DFT results

monoclinic hafnium dioxide, carbon-on-oxygen substitution neighboring a tantalum-on-hafnium substitution, charge 0, spin 1/2, on the O site with 4 Hf at a mean 2.20 Å, about C1 symmetry, nucleus: Hf with 6 O at 2.03 to 2.25 Å and 1 C at 2.34 Å, 2.34 Å from the atom with the most spin / r²SCAN on HSE06 geometries (remark: this charge is never the stable one) / net spin on the atom (in its Voronoi cell) 0.072 electrons
hafnon (hafnium orthosilicate), boron-on-silicon substitution neighboring a phosphorus-on-silicon substitution, charge-state-specific ground-state geometry / HSE06 (remark: the pair may not be bound; not checked against measurements) / transition level above valence band (0/-2) 6.00 eV / pressure coefficient of the transition level's height above the valence band (0/-2) 25 meV/GPa / pressure coefficient of the transition level's depth below the conduction band (0/-2) 0 meV/GPa
oxygen vacancy (V_O) in amorphous indium gallium zinc oxide with In:Ga:Zn = 2:3:1, sample of 32 electron-trapping sites, Fermi energy at the conduction band edge / r²SCAN (remark: a learned potential made the glass; not checked against measurements) / share of sites whose stable charge is 0 19 %
single Sr atom on suspended single-layer GaSe with one V_Se in the top face, in its adsorbed configuration, reached from the upper face / r²SCAN+rVV10 (remark: this method missed its lab check) / height above the sheet's mid-plane 3.72 Å
Co(CO)<sub>3</sub>(NO)* → Co(CO)<sub>2</sub>(NO)* + CO* on CH<sub>3</sub>-precovered (5.1 nm⁻²) Co/Si-terminated CoSi(100), simulation cell of 1.17 nm² in the surface plane / r²SCAN+rVV10//rev-vdW-DF2 (remark: the same calculation in rev-vdW-DF2 missed its lab check on clean surfaces' barriers; the surface itself rearranges; the layer rearranges into a higher form than its reference, and a lower one may exist; an adsorbed state may be short-lived; the barrier may be too high, as the path starts above the reactants' lowest state; the slab's lower magnetic state isn't used) / activation barrier from the adsorbed reactant 1.15 eV
second intermediate in the F⁻-mediated aqueous cleavage of the Si-O bond of the SiO<sub>2</sub> model cluster SiF<sub>3</sub>-OSi(OH)<sub>3</sub>, 1 further explicit water, etchant at 1 mol/L, associative path; at this point: adduct / ωB97M-V/SMD//B3LYP-D4 / Si-O Wiberg bond order (bond to the leaving group) 0.56 / intrinsic atomic orbital charge on the central Si 1.99 e / intrinsic atomic orbital charge on the leaving O -1.05 e
gallium dangling bond back-bonded to three nitrogen atoms near the interface of Si<sub>3</sub>N<sub>4</sub> on polar Al<sub>0.25</sub>Ga<sub>0.75</sub>N faces, 0.6 Å into the Al0.25Ga0.75N from interface 1, the metal face, (0001), of Al0.25Ga0.75N against Si3N4, total charge 0, reaction: Ga-H → bare Ga + H on a nearby anion / r²SCAN + harmonic transition-state theory (remark: one path at one site in one model; a route with other bond changes is lower; only H's modes are counted; no tunnelling; not checked against measurements) / kinetic isotope effect on the forward rate, hydrogen over deuterium (at 125 °C) 1.5 / kinetic isotope effect on the forward rate, hydrogen over deuterium (at 400 °C) 1.4
extra oxygen atom in an interstitial position near the Al<sub>2</sub>O<sub>3</sub>/SiC(0001) boundary (4H polytype), 0.4 Å into the amorphous Al2O3 from interface 2, the C face, (000-1), of 4H-SiC against Al2O3, bonded to 1 Al + 1 C at charge +1, bonded to 1 Al + 1 C at charge 0, Fermi level at the VBM of 4H-SiC, against O2 molecules / HISS (remark: one site in one model; not checked against measurements) / formation energy (charge +1) -1.77 eV / formation energy (charge 0) -1.64 eV